{"formula": "LaScAl2O6", "sg": "#44", "xc": "r²SCAN", "cell length a [angstrom]": 5.300, "b [angstrom]": 7.415, "c-axis lattice parameter [angstrom]": 5.227}
{"formula": "ordered LiMg0.75Cd0.25", "sg": "#166", "case": "In substituting for Mg (8-fold site), 1 out of 12", "xc": "r²SCAN", "energy of substitution [eV]": -0.95}
{"formula": "SiGe3N4O2", "sg": "#1", "case": "neutral vacant Ge site (site 1 of 3), 30-atom cell, chemical potentials of the pure elements", "xc": "GGA-PBE", "remark": "doubtful: it includes the strain energy of another functional's geometry", "ΔEf [eV]": 9.83}
{"formula": "SnGeN2", "sg": "Ima2", "case": "(010) surface, 7.7 Å film", "xc": "HSE06@PBE", "calculated energy band gap [eV]": 2.01}
{"formula": "Li3Zn", "sg": "#225", "xc": "rSCAN", "density of electronic states g(E) within roughly 0.4 eV on either side of the Fermi level [states/eV per atom]": 0.403}
{"formula": "TiRuSi", "sg": "Pnma", "xc": "GGA-PBE", "E_form [eV per atom]": -0.81}
{"formula": "ordered HfTe1.5S1.5", "sg": "#6", "xc": "DFT-LDA", "density of electronic states g(E) within roughly 0.2 eV on either side of the Fermi level [states/eV per atom]": 0.215}
{"formula": "Cu2InAlO4", "sg": "P-3m1", "case": "neutral In-on-Al antisite, 32-atom cell", "xc": "HSE", "calculated largest eigenvalue gap in the neighborhood of the Fermi level [eV]": 2.184, "calculated gap between the highest occupied and lowest unoccupied levels [eV]": 2.184}
{"formula": "beta-tungsten diphosphide", "case": "(010) slab, film 5.6 angstroms in thickness", "xc": "GGA-PBE", "remark": "doubtful: it includes the strain energy of another functional's geometry", "surface formation energy [J/m²]": 1.37}
{"formula": "TaNbN2", "sg": "C2", "xc": "revTPSS", "remark": "doubtful", "harmonic mean of the directional hole effective masses [m₀]": 0.807}
{"formula": "HfTiSi4", "sg": "Amm2", "case": "neutral Ti-on-Hf antisite, 30-atom cell", "xc": "GGA-PBE", "density of electronic states g(E) within roughly 0.4 eV on either side of the Fermi level [states/eV per atom]": 0.279}
{"formula": "Nb2CP MAX phase", "case": "As substituting for P, 1 out of 8", "xc": "r²SCAN", "density of electronic states g(E) within roughly 0.4 eV on either side of the Fermi level [states/eV per atom]": 0.331}
{"formula": "BaTiTe2H2", "sg": "#25", "case": "neutral vacant H site (2-fold site), 24-atom supercell, +0.75% in-plane biaxial strain, (100)-oriented in the ordered crystal's frame", "xc": "GGA-PBE", "mean outward displacement of first-shell atoms from the defect site [angstrom]": 0.310, "largest host-atom relaxation distance [angstrom]": 0.312}
{"formula": "ordered Sc0.5Ga0.5N", "sg": "#156", "case": "(11-20) slab, film 5.0 angstroms in thickness", "xc": "DFT-LDA", "remark": "doubtful: it includes the strain energy of another functional's geometry", "surface formation energy [J/m²]": 1.73}
{"formula": "PbSiGe10", "sg": "#1", "xc": "PET-OMat-S (machine-learned potential)", "incompressibility [GPa]": 46}
{"formula": "Ga2AlAs3", "sg": "Cm", "case": "Bi substituting for As (next to 1 Al and 3 Ga), under -1% of biaxial strain in the (001) plane, 1 in 15", "xc": "GGA-PBEsol", "cell length a [angstrom]": 7.056, "b [angstrom]": 11.91, "c-axis lattice parameter [angstrom]": 3.973, "mean dopant–neighbour distance over the 4 closest atoms [angstrom]": 2.642, "atomic volume change ΔΩ/Ω0 [%]": 1.345}
{"formula": "KIn2Ga2", "sg": "#139", "case": "(100) slab, film 4.6 angstroms in thickness", "xc": "GGA-PBEsol", "remark": "doubtful", "density of electronic states g(E) within roughly 0.2 eV on either side of the Fermi level [states/eV per atom]": 0.515}
{"formula": "InGaAlN3", "sg": "#4", "case": "(001) slab, film 9.8 angstroms in thickness", "xc": "HSE06@PBE", "electron affinity [eV]": 3.98}
{"formula": "ordered AlAs0.25P0.75", "sg": "#215", "xc": "revPBE+D3(BJ)", "mean atomic volume [Å³ per atom]": 20.5}
{"formula": "ordered Hf0.75Ti0.25O2", "sg": "#71", "case": "(001) slab, film 10.0 angstroms in thickness", "xc": "MACE-MPA-0 (machine-learned potential)", "surface formation energy [J/m²]": 0.87}
{"formula": "TiNbMo2", "sg": "#44", "xc": "r²SCAN", "density of electronic states g(E) within roughly 0.2 eV on either side of the Fermi level [states/eV per atom]": 0.818, "average electron speed at the Fermi level [10⁵ m/s]": 4.316}
{"formula": "HfSi3O8", "sg": "#5", "xc": "MACE-MPA-0 (machine-learned potential)", "E_form [eV per atom]": -3.08}
{"formula": "ordered AlP0.5As0.5", "sg": "#26", "xc": "HSE06@PBE", "calculated energy band gap [eV]": 2.36}
{"formula": "TiGe2O6", "sg": "#5", "xc": "SevenNet-l3i5+D3(BJ) (machine-learned potential)", "G_Hill [GPa]": 15.83, "E_Hill [GPa]": 38.31, "max. Γ phonon freq. (computed cell) [cm-1]": 924.6, "ν_VRH": 0.210, "longitudinal sound velocity vl (polycrystalline) [km/s]": 3.498, "transverse sound velocity vt of the polycrystalline aggregate [km/s]": 2.120}
{"formula": "ordered Ga0.5Al0.5N", "sg": "#160", "case": "(11-20) slab, film 7.8 angstroms in thickness", "xc": "GGA-PBEsol", "mean nearest-neighbour distance [angstrom]": 1.858, "slab thickness d between the centres of the outermost atoms [angstrom]": 6.409, "minimum interatomic distance [angstrom]": 1.793}
{"formula": "hcp lutetium", "xc": "PBEsol+SOC", "density of electronic states g(E) within roughly 0.2 eV on either side of the Fermi level [states/eV per atom]": 1.647, "average electron speed at the Fermi level [10⁵ m/s]": 2.958}
{"formula": "2H-WSe2", "sg": "P63/mmc", "case": "neutral Se vacancy, 24-atom cell, Se-rich", "xc": "GGA-PBE", "remark": "doubtful: it includes the strain energy of another functional's geometry", "ΔEf [eV]": 2.67}
{"formula": "ordered Hf0.25Ti0.75", "sg": "#44", "xc": "PET-MAD-S 1.6 (machine-learned potential)", "E_form [eV per atom]": 0.04}
{"formula": "L12 La3In", "sg": "Pm-3m", "case": "(111) surface, 14.7 Å film", "xc": "GGA-PBEsol", "density of electronic states g(E) within roughly 0.2 eV on either side of the Fermi level [states/eV per atom]": 1.350}
{"formula": "Ga2NP", "sg": "#156", "case": "(11-20) slab, film 3.5 angstroms in thickness", "xc": "GGA-PBEsol", "E_vac − E_VBM [eV]": 5.50}
{"formula": "ordered Zr0.5Ti0.5S2", "sg": "#164", "case": "As substituting for S (next to 3 Zr), 1 out of 16", "xc": "DFT-LDA", "remark": "doubtful: it includes the strain energy of another functional's geometry", "energy of substitution [eV]": 2.37}
{"formula": "NbP", "sg": "I41md", "xc": "SevenNet-l3i5 (machine-learned potential)", "mean atomic volume [Å³ per atom]": 16.1}